{"compound": "4H-SiC", "system": "F–Si complex (F_C–Si_C), 4H polytype, charge 0, spin 1/2, on the quasi-cubic site of C and the quasi-cubic site of C, about C1 symmetry, nucleus: Si with 4 C at 1.85 to 1.90 Å, 2.97 Å from the atom with the most spin", "method": "r2SCAN on HSE06 geometries", "net unpaired spin inside the atomic Voronoi polyhedron [electrons]": 0.015}
{"compound": "a-In–Ga–Zn–O with cation ratio In:Ga:Zn = 2:1:3", "system": "O atom (bonded to 1 In and 3 Zn; 3.19 Å from the defect) at interstitial H (charge +1; as a hydroxyl; nearest metals Zn at 2.2 Å, Zn at 2.4 Å, Zn at 2.4 Å, Zn at 2.5 Å and Zn at 3.2 Å)", "method": "HSE06 on r2SCAN geometries", "remark": "such values missed their lab check; a learned potential made the glass; includes a lasting rearrangement of the glass", "¹⁷O quadrupolar coupling constant C_Q [MHz]": -2.04}
{"compound": "first intermediate in the aqueous oxidation of the Si-C bond of Si(OH)F2-CH2SiH3 (a cluster model of SiC or SiCO) by peracetic acid", "system": "3 further explicit waters, etchant at 1 mol/L, multistep oxidation; at this point: adduct", "method": "ωB97M-V/SMD//B3LYP-D4", "WBI(Si–C_leaving)": 0.75, "IAO net charge q(Si) of the central atom [e]": 1.87, "intrinsic atomic orbital (IAO) charge of the departing carbon [e]": -1.12}
{"compound": "surface reaction AlCl₂* + CuCl* → AlCl₃* + Cu* on an Al/Cu-terminated η2-CuAl(001) slab in the b < c < a axis setting", "method": "rev-vdW-DF2", "remark": "this method missed its lab check; the saddle is only one stage's, and another may be higher; DFT didn't follow the whole path", "ΔE‡ from the separately adsorbed reactants [eV]": 0.26}
{"compound": "P6_3mc ZnO with a substitutional Ge_Zn concentration of 8.8×10²⁰ cm⁻³ (2.08% of Zn sites)", "system": "ordered doping, neutral 3m-symmetry centers, lattice parameters constrained to undoped r2SCAN values, excluding spin-orbit coupling", "method": "HSE06 on r2SCAN geometries", "remark": "not checked against measurements", "free-electron count per dopant": 2, "calculated undoped host band gap [eV]": 2.513}
{"compound": "a Si dangling bond (backed by three Si) with added Cl near the interface of Si2N2O on Si(001)", "system": "1.0 Å into the Si from interface 2", "method": "r2SCAN meta-GGA", "remark": "one site in one model; the site was built around H, so may be tight; a lower structure may be missing; not checked against measurements", "passivation reaction energy ΔE_r (products minus reactants, Cl₂ molecules as the atom reservoir, E_F at mid-gap of Si) [eV]": -1.39, "energy of the passivation reaction consuming HCl and liberating 1/2 H₂, for a Fermi level in the middle of the Si gap (negative values exothermic) [eV]": -0.42}
{"compound": "diamond (C)", "system": "Al–Si complex (Al_C–Si_C), charge-state-specific ground-state geometry", "method": "DD-r2SCAN", "remark": "the pair may not be bound", "relaxation volume ΔV_rel of the 0 charge state [Å³]": 17.6, "biaxial strain coefficient of the formation energy, (001) plane, tensile strain positive, charge state q = 0 [meV/%]": -923, "lowest slope of formation energy vs. tensile strain among defect orientations, uniaxial stress along [110], charge 0 [meV/%]": -569, "dE_f/dε for uniaxial stress ∥ [110] (ε > 0 in tension, q = 0, max. over orientations) [meV/%]": -344}
{"compound": "amorphous In-Ga-Zn oxide (In:Ga:Zn = 1:3:6)", "system": "O atom (bonded to 1 In, 1 Ga and 1 Zn; 3.93 Å from the defect) at interstitial H (charge -1; as H on metal; nearest metals In at 1.8 Å, Zn at 1.9 Å, Zn at 2.5 Å, Zn at 3.0 Å and Zn at 3.0 Å)", "method": "r2SCAN meta-GGA", "remark": "not checked against measurements; a learned potential made the glass; usually not the lowest form at this charge; without the cell's charged background, about 0.2 eV higher per unit of positive charge; with the core hole its sign may differ", "initial-state O 1s binding energy relative to the average for oxygen in the defect-free film [eV]": -0.30, "initial-state oxygen 1s core-electron binding energy minus that of the same atom without the defect [eV]": -0.15}